Calculated properties

1. a-InGaZnO (In:Ga:Zn = 4:2:3), O atom (bonded to 3 In and 1 Zn; 3.27 Å from the defect) at an O vacancy holding one H (charge -1; as H on metal; the missing O was bonded to 1 In, 1 Ga and 2 Zn; nearest metals In at 1.4 Å, In at 2.1 Å, In at 2.1 Å, Zn at 3.0 Å and Ga at 3.4 Å): r2SCAN (remark: such values missed their lab check; a learned potential made the glass; metals trap two of the electrons, and in HSE06 such forms are almost never as stable as charge +1) C_Q (e²qQ/h) of ¹⁷O -2.52 MHz, quadrupolar asymmetry 0.29
2. La/W co-doped tetragonal HfO2 (P42/nmc) with 6.25% La and 3.12% W on the cation sites, zero stress, one Hf29La2WO64 special quasirandom structure (SQS): PBEsol (remark: not checked against measurements; the tetragonal cell is distorted, and is tetragonal only on average) shortest edge length of the pseudo-cubic unit cell 5.085 Å, length of the middle pseudocubic axis 5.103 Å, largest of the three pseudocubic cell lengths 5.205 Å
3. perovskite SrTiO3 supercell of 8 formula units with 2 Ti replaced by Ta and 1 Sr removed, most stable arrangement identified, P2 cell fully relaxed at 0 GPa: HSE06 on r2SCAN+rVV10 geometries (remark: not checked against measurements) computed bandgap 3.49 eV
4. B-tantala (C2/c), point defect Be_Ta: HSE06 (remark: this charge state isn't settled) dNN(Be–O) at q = +3 1.58 Å, Be displacement from the ideal lattice site, charge state +3 1.62 Å, dNN(Be–O) at q = +2 1.64 Å, Be displacement from the ideal lattice site, charge state +2 1.61 Å, dNN(Be–O) at q = +1 1.56 Å, Be displacement from the ideal lattice site, charge state +1 0.93 Å
5. N-doped amorphous Ga-Zn-O (one N_O, Ga:Zn = 1:1), charge state -1, nitride ion, bond lengths N–Ga 1.86 Å and N–Zn 1.90, 1.92 and 2.03 Å: r2SCAN (remark: a learned potential made the glass) harmonic frequency of the defect's highest localized mode with the host clamped 688 cm⁻¹, net charge on that N (Bader partitioning) -1.53 e
6. Σ3 (77-5)/(-1 -1 11)[1-10] asymmetric tilt grain boundary in fcc Ir: PBEsol (remark: the same calculation in r2SCAN missed its lab check) grain-boundary energy, γGB 1.597 J/m²
7. second transition state in the aqueous cleavage of the Ge-O bond of Ge(OH)3-OSi(OH)3 (a cluster model of SiGe's oxide) by HF with H3O⁺, 3 further explicit waters, etchant at 1 mol/L, its parts already together, associative path; at this point: H transfer: ωB97M-V/SMD//B3LYP-D4 Ge-O Wiberg bond order (bond to the leaving group) 0.45, IAO partial charge of the central Ge 1.78 e, IAO charge q(O) of the leaving atom -0.91 e
8. CH3Br* on γ-TiAl(110) with Al termination: r2SCAN+rVV10//rev-vdW-DF2 (remark: the same calculation in rev-vdW-DF2 missed its lab check; the slab's lower magnetic state isn't used) adsorbate binding energy (negative = attractive) -0.39 eV, reaction energy to form it from the gases CH4, HBr and H2 0.45 eV
9. gas-phase reaction AsCl3 + HF → AsFCl2 + HCl: CCSD(T)//PBE0-D3(BJ) (remark: not checked against measurements; the barrier from the reactants' complex may be much higher) ΔH‡ (298 K), one step, relative to separated reactants 115.1 kJ mol⁻¹
10. a-InGaZnO (In:Ga:Zn = 2:2:1), Ga atom (bonded to 4 O at 1.84 to 1.87 Å), sample 4, generated by quenching, no defect introduced: r2SCAN with semicore states (remark: such values missed their lab check; a learned potential made the glass) nuclear quadrupole coupling constant C_Q of ⁷¹Ga -10.9 MHz
11. F-covered Mo(110) at a coverage of 7.2 F atoms/nm², starting from the clean surface, removal of one surface atom as Mo(g), surface area of 0.84 nm² per cell: RPBE//r2SCAN+rVV10 (remark: not checked against measurements; an upper bound) E_removal (easiest site found, any ligands from the surface) 5.91 eV
12. CH3 adsorbed on Rh(111) precovered with 1.9 acac per nm², 1.57 nm² cell, acac: acetylacetonate: optB88-vdW//rev-vdW-DF2 (remark: the same calculation in rev-vdW-DF2 missed its lab check on clean surfaces; the clean surface's cell may differ in width) change in E_ads with respect to the pristine surface (positive = less strongly bound) -0.11 eV
13. reaction Ti(NH3)CpCl3* → Ti(NH3)CpCl2* + Cl* on N/Ti-terminated TiN(100): RPBE//rev-vdW-DF2 (remark: the top lies below the separated reactants or products) energy barrier for the surface reaction from the adsorbed initial state 0.34 eV
14. amorphous In-Ga-Zn oxide (In:Ga:Zn = 1:2:1), O atom (bonded to 1 Ga and 3 Zn at 1.90 to 2.10 Å), defect-free, quenched sample 2: LAK on r2SCAN geometries (remark: such values missed their lab check; a learned potential made the glass) C_Q (e²qQ/h) of ¹⁷O 2.12 MHz
15. single Pt adatom on free-standing monolayer h-BN with an H-terminated six-atom ring vacancy (6 rim atoms, one H each): HSE06+rVV10 on r2SCAN+rVV10 geometries (remark: not checked against measurements; a trap on the path costs more to leave; the highest hop lies on one face, not in the crossing) ΔE‡ for passage through the sheet, relative to the landing site 0.61 eV
16. gas-phase ion-pair process e⁻ + TaF2(OH) → TaF2⁺ + OH⁻ + e⁻: CCSD(T)//ωB97X-D3(BJ) (remark: not checked against measurements) thermodynamic threshold energy at 0 K 11.93 eV
17. cubic zinc sulphide (F-43m), twinned slab bounded by two (111) twin boundaries three interplanar spacings apart, upper and lower faces combined: PBEsol on r2SCAN geometries change in electron potential energy across the fault in the direction of the cation face 0.015 eV
18. germanium, diffusion of interstitial boron, path: the lowest for long-range travel, charge +1: HSE06 (remark: a rival form or path lies close; the same calculation in r2SCAN missed its lab check) volume of migration, defined as +∂Em/∂p -1.1 Å^3, biaxial strain sensitivity of the activation energy for migration, (001) plane, tension positive 7 meV/%, min. dE_m/dε over orientations (uniaxial stress ∥ [110], tensile ε > 0) -12 meV/%, highest change in migration barrier per unit tensile strain over all orientations, uniaxial stress along [110] 18 meV/%
19. Sr-doped polar orthorhombic ZrO2 (Pca2₁) with Sr on 6.25% of cation sites and charge-compensating vacancies on 3.12% of O sites, zero stress, one Zr30Sr2O62 special quasirandom structure (SQS): LDA (remark: not checked against measurements) lattice parameter a 5.233 Å, unit-cell edge b 5.022 Å, unit-cell edge c 5.081 Å
20. Ti(OEt)4 adsorbed on α-cristobalite SiO2(101) with 4.9 single silanols per nm², adsorbed as the whole molecule, 0.61 per square nanometre: HSE06-D3//r2SCAN+rVV10 (remark: the same calculation in r2SCAN+rVV10 missed its lab check; counts from the monomer, though the vapour can be largely dimers) electronic adsorption energy ΔE_ads, exothermic negative -1.41 eV
21. diamond cubic Si (Fd-3m), Cl on Si's site: G₀W₀@r2SCAN + r2SCAN relaxation energies (remark: a charge may not be stable; not converged with the cell's size; not checked against measurements) trap level Et − Ev (+1/+2) 0.26 eV
22. gaseous BS, name: boron monosulfide: ωB97M-V without VV10//ωB97X-D3(BJ) molecular dipole moment 0.88 D
23. pristine W(110), reaction Ru(EtCp)(dmpd) → Ru(dmpd)* + EtCp* (Ru(EtCp)(dmpd) = (2,4-dimethylpentadienyl)(ethylcyclopentadienyl)ruthenium), A = 1.13 nm² per cell: rev-vdW-DF2//r2SCAN+rVV10 (remark: r2SCAN+rVV10 missed its lab check on barriers; a higher saddle may lie on the way; crowded by its periodic images; the adsorbed molecule has a nearly broken bond; the saddle may be that of another motion) transition-state energy relative to the adsorbed state 1.03 eV
24. tetragonal YPd2Si2 (yttrium palladium silicide) (I4/mmm), J ∥ [010] on (100), single crystal, Fuchs-Sondheimer-type diffuse surfaces with p = 0: r2SCAN + a Boltzmann size-effect model (remark: not checked against measurements; its bulk resistivity comes from a calculation that missed its lab check) thin-film resistivity at 295 K and 5 nm thickness 34.9 μΩ cm, thin-film resistivity at 295 K and 10 nm thickness 27.7 μΩ cm, thin-film resistivity at 295 K and 20 nm thickness 24.0 μΩ cm
25. dissociation of adsorbed HF into adsorbed F and H on Ru(0001) with 3.9 preadsorbed CO per nm², in-plane cell area 1.02 nm²: rev-vdW-DF2 (remark: this method missed its lab check on clean surfaces' barriers; any barrier to entering the layer is left out) transition-state energy relative to the gas-phase reactant 0.12 eV
26. BBB* → B2* + B* on the Si-terminated C54-TiSi2(111) surface: harmonic transition-state theory on rev-vdW-DF2 (remark: this method missed its lab check on barriers; the surface itself rearranges; only an estimate, as no saddle converged) log10(kf/s⁻¹) at 200 °C 6.1, log10(kf/s⁻¹) at 300 °C 7.3, log10(kf/s⁻¹) at 400 °C 8.2, lg(k_rev/s⁻¹) at 300 °C, site-normalised, unit coverages 5.6
27. clean cobalt (0001) surface, ordered monolayer of the alkyne C6H10 (R-C≡CH → RCC* + ½ H2, R = butyl), 5.44 molecules/nm², 2 per cell: BEEF-vdW on rev-vdW-DF2 geometries (remark: not checked against measurements; uncertain by about 0.2 μB) coating-induced spin moment change of the ferromagnetic slab -1.1 μB per molecule
28. gas-phase unimolecular decomposition of the Pt(OH)2 cation to the Pt(OH) cation and neutral OH: ωB97M-V//ωB97X-D3(BJ) (remark: not checked against measurements; a ground state's spin is unsure) dissociation energy (T = 0 K) 2.92 eV
29. glassy HfO2, one N2 molecule, energetically preferred site in one glass model, centered 1.87 Å from the nearest atom of the unperturbed network, closest approach N–O at 2.36 Å, guest at rest: r2SCAN+rVV10 (remark: a learned potential made the glass; bonds of the glass change; for the intact gas, which may also react with the glass) molecular Bader charge -0.13 e, length of the intramolecular bond (r_intra) 1.113 Å, largest atomic displacement u_max (glass atoms only) 1.10 Å, deformation energy of the glass 0.95 eV, residual strain energy after gas removal 0.17 eV
30. δ-zirconium dihydride (Fm-3m), r2SCAN-relaxed structure: PBEsol + Boltzmann transport with a constant mean free path (remark: the same calculation in r2SCAN missed its lab check; the lattice has imaginary phonons at 295 K in one or more functionals) low-field Hall coefficient R0 at T = 295 K -1.28 ×10⁻¹⁰ m³/C
31. pair of neutral Ba and Au atoms in vacuum, lowest-energy state found, with respect to the isolated atoms: scalar-relativistic PBE0 (remark: not checked against measurements) interatomic potential at 1.5 Å 38.14 eV, interatomic potential at 1.6 Å 24.51 eV, interatomic potential at 1.8 Å 9.594 eV, interatomic potential at 2 Å 2.766 eV, interatomic potential at 2.2 Å -0.388 eV, interatomic potential at 2.4 Å -1.862 eV
32. chlorine-passivated silicon (001) surface with 2×1 periodicity, reaction P(SiH3)3(g) + Cl* → P(SiH3)2* + SiH3Cl(g) (exchange with a surface group; the two bonds swap partners) at a surface Ge atom next to Si, A = 2.36 nm² per surface cell: transition-state theory on r2SCAN+rVV10 (remark: not checked against measurements) log10 of the reaction rate per free site in s⁻¹ from the gas at 1 Torr and 400 °C -7.4, log10 of the reaction rate per free site in s⁻¹ from the gas at 1 Torr and 600 °C -6.0, log10 of the reaction rate per free site in s⁻¹ from the gas at 1 Torr and 800 °C -5.1, log10 of the reaction rate per free site in s⁻¹ from the gas at 1 Torr and 1000 °C -4.4, log10 of the rate coefficient in s⁻¹ for crossing the barrier out of the adsorbed state at 400 °C 1.9, log10 of the rate coefficient in s⁻¹ for crossing the barrier out of the adsorbed state at 600 °C 3.6